Simulation summary

## MoS2, ultrathin sheet, ε_biax = -2.4% in plane
GGA-PBE results
ionization potential: 5.87 eV

## Mo3WSSe7, ultrathin sheet, ε_biax = +2% in plane
WC results
remark: doubtful
ionization potential: 5.50 eV

## SnS2, sheet, +4% uniaxial strain along a shortest lattice vector, other dimensions held
GGA-PBEsol results
ionization potential: 6.85 eV

## WMoSe4, sheet, +1% biaxial strain in its plane
GGA-PBE results
ionization potential: 5.27 eV

## Pb3Ge5S3Se5, ultrathin sheet, keeping the Sn3Ge5S3Se5 lattice
GGA-PBEsol results
remark: doubtful
ionization potential: 4.96 eV

## Bi6SSe2Te6, ultrathin sheet
GGA-PBE results
remark: doubtful
ionization potential: 5.40 eV

## InGaSSe, sheet, +1% biaxial strain in its plane
GGA-PBE results
remark: doubtful
ionization potential: 6.15 eV

## BiSnSbTe4, ultrathin sheet
r²SCAN results
remark: doubtful
ionization potential: 5.18 eV

## Ti3SnSe8, sheet, +1% biaxial strain in its plane
HSEsol results
remark: doubtful: the run may have ended in a false, metastable or unconverged electronic or spin state
ionization potential: 5.83 eV

## ordered CdS0.5Se0.5, ultrathin sheet
GGA-PBEsol results
remark: doubtful
ionization potential: 4.77 eV

## InSbSTe2, ultrathin sheet
revPBE+D3(BJ) results
remark: doubtful
ionization potential: 4.38 eV

## CdSe, ultrathin sheet
LDA results
ionization potential: 5.19 eV

## SnCd2Br6, ultrathin sheet, keeping the Mg2SnBr6 lattice
GGA-PBE results
ionization potential: 6.31 eV

## Pb5CdO6, ultrathin sheet, εyy = +1%, other strain components zero, y in-plane and ⊥ shortest lattice vector
revPBE results
ionization potential: 4.16 eV

## MoO3, sheet, -0.5% uniaxial strain in its plane, at right angles to a shortest lattice vector
GGA-PBE results
ionization potential: 8.45 eV

## Ga2S3, ultrathin sheet
HSE06@PBE results
ionization potential: 7.09 eV

## HfSe2, sheet
r²SCAN results
ionization potential: 5.94 eV

## GeSe, ultrathin sheet
GGA-PBE results
ionization potential: 4.52 eV

## ordered MoSe0.5Te1.5, ultrathin sheet
GGA-PBE results
remark: doubtful
ionization potential: 5.09 eV

## ZrSSe, ultrathin sheet
r²SCAN results
remark: doubtful
ionization potential: 6.82 eV

## W2MoS6, sheet, +4.8% uniaxial strain along a shortest lattice vector, other dimensions held
PBE+rVV10L results
ionization potential: 5.71 eV

## ScGe2SbS5, ultrathin sheet, ε_biax = +1.5% in plane
GGA-PBEsol results
remark: doubtful
ionization potential: 6.53 eV

## WS2, ultrathin sheet, ε_biax = -1% in plane
r²SCAN results
ionization potential: 5.90 eV

## CrAgP2Se6, ultrathin sheet, uniaxial strain εyy = +2.4%, y in-plane and ⊥ shortest lattice vector
HSE results
ionization potential: 6.08 eV

## Sn2HfS4Se2, ultrathin sheet, ε_biax = -2.4% in plane
GGA-PBE results
remark: doubtful
ionization potential: 6.17 eV

## Bi2Te3, sheet, +0.75% biaxial strain in its plane
r²SCAN results
ionization potential: 5.68 eV

## In2SbAsSe3Te3, ultrathin sheet, keeping the Ga2SbAsSe3Te3 lattice
GGA-PBE results
remark: doubtful
ionization potential: 5.22 eV

## ordered W0.25Mo0.75O3, ultrathin sheet, ε_biax = -1% in plane
GGA-PBE results
remark: doubtful
ionization potential: 8.53 eV

## Mo3WSe8, sheet
revPBE results
ionization potential: 4.96 eV

## As2Se3, ultrathin sheet, uniaxial strain εyy = -1.2%, y in-plane and ⊥ shortest lattice vector
GGA-PBE results
ionization potential: 5.20 eV

## Ga4Se3Te3, sheet
HSE results
remark: doubtful
ionization potential: 5.33 eV

## ScSbSe2Te, ultrathin sheet, ε_biax = +2% in plane
GGA-PBEsol results
remark: doubtful
ionization potential: 4.93 eV